Simulation summary

TiRh₅Ga₄(101) surface in #123, film thickness 11.5 Å; OFR2; WF 4.2 eV
Pd2Ni in Immm, (010) surface, 9.2 Å film; r2SCAN meta-GGA; WF 4.8 eV
Ti4CoCu3 in I4mm, (100) surface, 8.6 Å film; DFT-LDA; WF 4.4 eV
CaRuSn(100) surface in #129, film thickness 13.5 Å; r2SCAN meta-GGA; WF 3.6 eV
VNi, (110)-cut slab, thickness ≈ 9 Å, indexed as {100} in the underlying cubic cell; DFT (PBEsol); WF 4.4 eV
Mg2YCu2Ge2 in R-3m, (11-20) surface, 10.5 Å film; r2SCAN meta-GGA; WF 4.0 eV
Ir₃Co(100) surface in #44, film thickness 5.4 Å; r2SCAN meta-GGA (remark: doubtful); WF 4.9 eV
Pt₂NiZn(100) surface in #139, film thickness 3.9 Å; r2SCAN meta-GGA; WF 5.1 eV
Ta₃Mo₂Rh, (010)-cut slab, approx. thickness: 13 Å, orientation: {110} (parent cubic basis), substitution: W for outermost Mo; HSE06 hybrid DFT; WF 4.9 eV
TaPt₂, (001)-cut slab, thickness ≈ 10 Å; HSE06 hybrid DFT; WF 5.0 eV
TiTaFeCo(110) surface in #216, film thickness 8.4 Å; DFT (PBEsol); WF 4.4 eV
V₇Mo₂(100) surface in #12, film thickness 4.5 Å; r2SCAN+D3(BJ)-ATM; WF 3.6 eV